Calculated properties

At the ωB97M-V//ωB97X-D3(BJ) level, gaseous TiH2Cl2 (name: dichlorodihydridotitanium) shows a contribution of hydrogen 1s atomic orbitals to the molecular orbital that loses an electron on vertical ionization of 55 %, a contribution of titanium 3d atomic orbitals to the molecular orbital that loses an electron on vertical ionization of 40 % and an RMS radius of the orbital vacated by vertical ionization of 1.4 Å.

At the PBE0-D3(BJ) level, the gas-phase reaction IrCl3 + NH3 → IrCl2(NH2) + HCl shows an absolute value of the TS imaginary frequency of 348 cm^-1, a r‡(N···H), breaking of 1.933 Å, a r‡(Ir···Cl), breaking of 2.467 Å, a r‡(Cl···H), forming of 1.324 Å and a r‡(Ir···N), forming of 1.942 Å.

At the r²SCAN+rVV10 level, polar orthorhombic (Pca21) HfO2 with Ba on 3.12% of the cation sites and compensating vacancies on 1.56% of the O sites ((111) film at -1% biaxial strain, one quasi-random Hf31BaO63 cell, lowest unconstrained path found for polarization reversal in 32 formula units) shows a saddle-point volume per cation site of 33.36 Å³ and a calculated band-gap energy (at the transition state) of 4.5 eV.

According to RPBE on r²SCAN geometries, $\mathrm{Ag_{i}}$ migration in Ti$_2$N (No. 136) (remark: not checked against measurements) has an activation energy for migration in the [001] direction of 0.42 eV, an activation energy for migration in three dimensions of 2.17 eV and a formation energy of the highest transition state for Ag migration, referenced to bulk Ag of 5.80 eV.

At the HSE06-D3(BJ)//r²SCAN+rVV10 level, the reaction Hf* + 4 F* + 2 HBr(g) → Hf vacancy + HfF2Br2(g) + 2 HF(g) at a top Hf atom (originally bonded to 6 F) on (100) HfF$_4$ (1.52 nm² cell) (remark: r2SCAN+rVV10 missed its lab check on which materials etch) shows a ΔE$_{rxn}$ per atom removed (overall reaction) of 3.44 eV.

At the HSE06 ΔSCF on r²SCAN+rVV10 geometries level, the monoclinic ZrO$_2$ ($\bar{1}$11) surface after fluorination (18.0 × 10¹⁴ F atoms/cm²) (remark: its lab check passed, but had no case like this; the surface is metastable, as it has a lower form; its calibration, in a metal, may not carry over) shows a Zr 3d5/2 core-level binding energy of an interior atom about 5 Å below the surface (relative to vacuum, calibrated against one experimental peak) of 189.14 eV.

According to r²SCAN+rVV10, Sn (single atom) / free-standing 1L h-BN with one V_N (where it lands from above, in a periodic sheet of 71 atoms) has a highest occupied molecular orbital (HOMO) energy with respect to the vacuum on the atom's side of the sheet of -4.82 eV and an E$_{LUMO}$ vs. vacuum level on the side with the atom of -3.72 eV.

According to r2SCAN, Rh$_2$MoO$_6$ (No. 136) (r2SCAN structure) (remark: it has a gap, or nearly one, in some functional, so may be no metal) has an average carrier speed at the Fermi level of 1.69 ×10⁵ m/s.

According to HSE06 on r²SCAN geometries, an O atom (neighbours Ga at 1.82 Å (which has 4 O), Ga at 1.85 Å (3 O), Ga at 2.02 Å (5 O); 2.91 Å from the defect) at an O vacancy (charge +1; the missing O was bonded to 1 In and 2 Ga; nearest metals Ga at 1.7 Å, In at 2.2 Å, Ga at 2.7 Å, In at 3.4 Å and Ga at 3.4 Å) in amorphous In-Ga-Zn oxide (In:Ga:Zn = 1:4:1) (remark: not checked against measurements; a learned potential made the glass; this form is never the stable one in HSE06) has an isotropic component of the ¹⁷O hyperfine tensor of -72.5 MHz, a principal ¹⁷O hyperfine coupling constant of smallest magnitude of -64.8 MHz, a ¹⁷O HFC tensor principal value of intermediate magnitude of -65.6 MHz and a ¹⁷O hyperfine tensor eigenvalue of greatest magnitude of -87.1 MHz.

According to PBE0-D3(BJ)//ωB97X-D3(BJ), the gas-phase dissociative electron attachment e⁻ + NbFCl3 → NbFCl2⁻ + Cl (remark: not checked against measurements) has a thermodynamic threshold energy at 0 K of 2.34 eV.

At the PBEsol + Boltzmann transport with a constant mean free path level, ZrBeSi (No. 194) (r2SCAN structure) (remark: the same calculation in r2SCAN missed its lab check) shows an ordinary low-field Hall coefficient R$_H$ for B ∥ a at 295 K (negative for electrons) of -6.10 ×10⁻¹⁰ m³/C, a low-field ordinary Hall coefficient R$_H$ at 295 K for B ∥ c of -20.8 ×10⁻¹⁰ m³/C and a direction-averaged ordinary low-field Hall coefficient R$_H$ at 295 K (negative for electrons) of -11.0 ×10⁻¹⁰ m³/C.

According to ωB97M(2) with measured sublimation enthalpies and rev-vdW-DF2's formation energy of the solid, the reaction 3 RhCp(CO)2(g) + 2 Si2H6(g) → Rh3Si4(s) + 3 CpH(g) + 6 CO(g) + 9/2 H2(g) (remark: the same calculation in ωB97M-V missed its lab check) has a ΔH_298K for the reaction of -2.94 eV.

At the r²SCAN+rVV10 level, bis(tert-butylimido)bis(dimethylamido)molybdenum adsorbed on a full inhibitor layer of butanal (bound by butanal → C4H7O* + ½ H2; 5.6 per nm²), less one molecule per cell, on bare TiN(100) slab (1.78 nm² cell) (remark: not checked against measurements) shows an energy change on adsorption of the intact molecule (negative if bound) of -0.83 eV.

According to RPBE//rev-vdW-DF2, the reaction Al(C2H5)3* → Al(C2H5)2* + C2H5* on Al/Ni-terminated NiAl(110) precovered with 3.0 (Cp) per nm² (1.64 nm² cell) (remark: it binds differently on the clean surface; the clean surface's cell may differ in width) has a ΔΔE_TS (covered − clean, each vs. gas phase) of 2.03 eV.

According to RPBE on rescaled r²SCAN geometries, a free-standing 0.75 nm thick (110) film of CoSi2 (Fm-3m) (4 atomic layers, with 5 Cl atoms/nm² adsorbed in an ordered layer on the top face, 300 K, current along [001]) (remark: not checked against measurements) has a ballistic Landauer conductance per width of 3.58 G₀/nm, a ballistic conductance per unit cross-sectional area of 0.364 ×10¹⁵ S/m², a ballistic conductance per unit area normalised by its bulk value of 0.463, a σ/σ$_{bulk}$ in the constant relaxation time approximation with τ = τ$_{bulk}$ of 0.133 and a ballistic conductance relative to the clean film along the same crystal direction of 0.561.

At the r²SCAN+rVV10 level, the surface obtained by adsorbing 10.0 HCl per nm² on bare a-HfO$_2$ (1.20 nm² cell) (remark: a rebuilt layer, which a real surface needn't reach; one patch of a glass that a learned potential made) shows a q_Cl from Bader charge analysis, averaged over added Cl with 1 Hf in the first coordination shell of -0.65 e and a ⟨d(Cl–Hf)⟩ for added Cl bonded to 1 Hf of 2.418 Å.

At the HISS + one-dimensional multiphonon theory with HSE06 coupling level, the $\mathrm{C_{Si}}$–$\mathrm{V_{Si}}$ pair in Si (net spin 0 μB at charge 0 and 1 μB at charge -1) (remark: the spin is unsure; may be a broken-symmetry spin state; from an extrapolated curve; such values missed their lab check badly, and real capture can be far faster) shows a direct NMP electron capture cross section, 300 K, charge state 0 of 1e-17 cm².

According to LC-ωPBE-D3(BJ)/SMD//B3LYP-D4, the aqueous cleavage of the Si-N bond of Si(OH)3-N(CH3)2 (a cluster model of SiCN) by acid hydrolysis with H3O⁺ (3 further explicit waters, etchant at 1 mol/L, associative path) (remark: this method missed its lab check; ωB97M-V's Si-N barriers are far below those from measured etch rates) has a largest free energy barrier at 25 °C measured from the reactants or any preceding minimum of 30.1 kJ/mol and a log10 k (Eyring, per bond, k in s⁻¹, 25 °C, 1 M etchant) of 7.5.

According to PBEsol + Landauer transport, asymmetric coincidence boundary in fcc Cu (Σ27, 35.4°, (1 $\bar{4}$ 1)∥($\bar{1}$1 $\bar{4}$ 5)) with an O interstitial (site ranked 12 of 91 from the most stable by a learned potential, 1.23 solute atoms per nm²) (remark: the same calculation in r2SCAN missed its lab check on pure metals' clean boundaries; the solute changed the boundary's structure) has a change in specific resistance relative to the clean grain boundary of 0.126 fΩ m², an area-specific resistance of 0.294 fΩ m², an electron reflection coefficient R (mean) of 25.0 % and a G/A (Landauer) of 0.8501 ×10¹⁵ S/m².

According to r²SCAN ΔSCF, the $\mathrm{Ge_{Al}}$–$\mathrm{N_{i}}$ pair in AlN (charge 0, atom: N with 1 N at 1.47 Å, 1 Ge at 1.75 Å and 3 Al at 2.03 to 2.12 Å, part of the defect) (remark: such values missed their lab check) has a change in nitrogen 1s binding energy from its perfect-crystal value of 0.81 eV, an initial-state component of the nitrogen 1s XPS chemical shift, referenced to the defect-free host of 0.88 eV and a ΔE$_B$(N 1s) due to final-state effects (vs. the pristine host) of -0.07 eV.

At the r2SCAN level, an O atom (bonded to 3 In and 1 Ga; to 2 In and 1 Ga without the defect; 3.19 Å from the defect) at an O vacancy holding one H (charge +1; as H on metal; the missing O was bonded to 1 In, 1 Ga and 1 Zn; nearest metals Zn at 1.8 Å, In at 2.0 Å, Ga at 2.8 Å, Zn at 3.0 Å and Zn at 3.3 Å) in InGaZnO$_4$ in a low-density amorphous state at 5.24 g/cm³ (remark: not checked against measurements; a learned potential made the glass; the structure isn't a minimum in HSE06; without the cell's charged background, about 0.2 eV higher per unit of positive charge; with the core hole its sign may differ) shows a ΔE$_B$(O 1s, initial state) with respect to the pristine-film O average of 0.84 eV and an initial-state O 1s core-level shift (CLS) from the same atom's binding energy in the pristine structure of 0.17 eV.

According to HSE06 ΔSCF on r²SCAN geometries, a Ga atom (neighbours O at 1.86, 1.87, 1.92 and 1.96 Å; nearest metal Ga at 2.87 Å; 2.26 Å from the defect) at an O vacancy (charge +2; the missing O was bonded to 1 In and 2 Ga; nearest metals Ga at 2.3 Å, In at 2.3 Å, Ga at 2.8 Å, Ga at 3.2 Å and Ga at 3.2 Å) in amorphous In-Ga-Zn-O (In:Ga:Zn = 1:3:2) (remark: not checked against measurements; a learned potential made the glass; without the cell's charged background, about 0.2 eV higher per unit of positive charge) has a Ga 2p BE shift vs. mean Ga BE of the defect-free film of 0.93 eV.

According to scalar-relativistic r²SCAN, an isolated system of one neutral beryllium atom and one neutral hafnium atom (lowest electronic state found) has a ΔE from the lowest to the next-lowest electronic configuration found at R = 0.15 Å of 0.23 eV, a ΔE from the lowest to the next-lowest electronic configuration found at R = 0.2 Å of 0.24 eV, a ΔE from the lowest to the next-lowest electronic configuration found at R = 0.25 Å of 0.05 eV, a ΔE from the lowest to the next-lowest electronic configuration found at R = 0.3 Å of 0.22 eV, a ΔE from the lowest to the next-lowest electronic configuration found at R = 0.35 Å of 0.15 eV and a ΔE from the lowest to the next-lowest electronic configuration found at R = 0.4 Å of 0.71 eV.

At the RPBE//rev-vdW-DF2 level, the C–C scission step star-C4* → CCC* + C* on the Ir (111) facet (star-C4: three bare carbon atoms around a fourth) (remark: not checked against measurements) shows a reaction energy with each species adsorbed separately of -0.23 eV.